First-principles data

Within MACE-MPA-0+D3(BJ) (machine-learned potential), BaZnAsH [P3m1, no. 156] is found to have an elastic constant C44 of 43.88 GPa, a Poisson's ratio (Voigt–Reuss–Hill average) of 0.223, a polycrystalline longitudinal sound velocity of 4.159 km s⁻¹, a polycrystalline shear wave velocity of 2.484 km s⁻¹ and an elastic-constant Debye temperature TD of 300.1 K. Within BEEF-vdW, ZrCr2Mn [F-43m] is found to have an elastic constant C44 of 40.45 GPa, a Poisson's ratio (Voigt–Reuss–Hill average) of 0.346, a polycrystalline longitudinal sound velocity of 6.012 km s⁻¹, a polycrystalline shear wave velocity of 2.918 km s⁻¹ and an elastic-constant Debye temperature TD of 407.8 K. Within SevenNet-0 (machine-learned potential), W₂MoB₂ [P4/mbm, no. 127] is found to have an elastic constant C44 of 72.97 GPa, a Poisson's ratio (Voigt–Reuss–Hill average) of 0.404, a polycrystalline longitudinal sound velocity of 5.237 km s⁻¹, a polycrystalline shear wave velocity of 2.099 km s⁻¹ and an elastic-constant Debye temperature TD of 312.4 K. Hf4PdCu [P4/mmm] was studied in SevenNet-0 (machine-learned potential), where its elastic constant C44 equals 21.63 GPa, its Poisson's ratio (Voigt–Reuss–Hill average) equals 0.412, its polycrystalline longitudinal sound velocity equals 3.576 km s⁻¹, its polycrystalline shear wave velocity equals 1.382 km s⁻¹ and its elastic-constant Debye temperature TD equals 173.9 K.